Calculated properties

| compound | case | method | remark | result |
|---|---|---|---|---|
| antipolar Pbca-Hf0.5Zr0.5O2 with 6.25% of the host cations replaced by indium and 6.25% by tantalum | zero external stress, random alloy modelled by one Hf14Zr14In2Ta2O64 SQS | LDA | not checked against measurements | shortest pseudocubic lattice parameter 4.964 Å; intermediate pseudocubic lattice parameter 5.016 Å; longest cell edge in the pseudocubic setting 5.189 Å |
| SiHBr(ads) → SiH(ads) + Br(ads) on the Mo(111) surface | - | harmonic transition-state theory on optB88-vdW//rev-vdW-DF2 | the same calculation in rev-vdW-DF2 missed its lab check on barriers; no saddle, as the path falls straight to the products; a reactant or product has no intact minimum; further bonds break past the saddle | log10 of the reverse reaction rate per site in s⁻¹ at unit coverages and 300 °C -6.0 |